Computed values

At the rev-vdW-DF2 level, the band of the symmetric C-H stretch of CH2 bonded to C and N (one mode per cell) at the reacting site after the step (O)2Hf(NEtMe)2* + H2O → (O)2Hf(NEtMe)(OH)* + HNEtMe (earlier: Hf(NEtMe)4 binds at O-H and loses NEtMe as HNEtMe, then the grafted group loses NEtMe as HNEtMe to another O-H) on SiO2 (amorphous, surface OH: 4.1 nm⁻²) (slab model with a cell area of 1.5 nm²) (remark: one small patch, and a learned potential made the glass; the product may have lower forms) shows an average bond length for the stretching mode of 1.108 Å.

At the PBEsol level, the band of the O-H stretch of hydrogen-bonded OH bonded to Ga and In (the higher in wavenumber of 2 such; one mode per cell) at the reacting site after the step O-H* + WF6 → O-WF5* + HF on amorphous InGaZnO4 with 6.9 OH per nm² (1.2 nm² cell) (remark: one small patch, and a learned potential made the glass; the product may have lower forms) shows an average bond length for the stretching mode of 0.985 Å.

According to rev-vdW-DF2, the band of the antisymmetric Al-N stretch of NH bonded to three Al (one mode per cell) at the reacting site before the step N-H* + MoO2Cl2 → N-MoO2Cl* + HCl on (10-10) face of AlN whose topmost Al atoms each carry one NH2 and whose topmost N atoms each carry one H (slab model with a cell area of 0.9 nm²) has an average bond length for the stretching mode of 1.902 Å.

At the r²SCAN+rVV10 level, the band of the Hf-N stretch of NH bonded to two Hf and Mo (mixed with the antisymmetric Hf-O stretch of OH bonded to two Hf; bend of OH bonded to two Hf and Mo; one mode per cell) at the reacting site after the step N-H* + MoO2Cl2 → N-MoO2Cl* + HCl on amine-functionalized monoclinic HfO2(001) (3.8 bridging NH2 per nm², 3.8 bridging OH per nm²) (slab model with a cell area of 1.1 nm²) (remark: the product may have lower forms) shows an average bond length for the stretching mode of 2.158 Å and a Cartesian force constant of the bonded pair projected onto the bond axis of 6.7 eV/Å².

At the rev-vdW-DF2 level, the band of the Si-N stretch of NH2 bonded to Hf and Si (the higher in wavenumber of 2 such; 3 modes per cell) at the reacting site after the step N-H* + HfBr4 → N-HfBr3* + HBr on (0001)-oriented β-Si3N4 with 6.0 NH2 and 6.0 NH surface species per nm² (slab model with a cell area of 1.5 nm²) (remark: the product may have lower forms) shows an average bond length for the stretching mode of 1.763 Å.

At the rev-vdW-DF2 level, the band of the Mo-Cl stretch of Cl bonded to Mo (one mode per cell) at the reacting site before the step MoO2Cl* → MoO2* + Cl* (earlier: MoO2Cl2 dissociates at its bond to Cl) on bare Rh(111) (1.0 nm² cell) shows an average bond length for the stretching mode of 2.267 Å.

At the PBEsol level, the band of the Ge-C stretch of CH3 bonded to Ge (one mode per cell) at the reacting site before the step CH3* + H* → CH4(g) (at two bonded surface atoms (Ge-CH3 and Ge-H)) on Si(110) covered with hydrogen except at the reacting site (slab model with a cell area of 1.3 nm²) shows an average bond length for the stretching mode of 1.976 Å.

At the rev-vdW-DF2 level, the band of the C-C stretch of CH3 bonded to C (2 modes per cell) at the reacting site after the step ZnEt* → Zn* + Et* (earlier: ZnEt2 dissociates at its bond to Et) on bare Ru(0001) (1.0 nm² cell) (remark: the product may have lower forms) shows an average bond length for the stretching mode of 1.541 Å.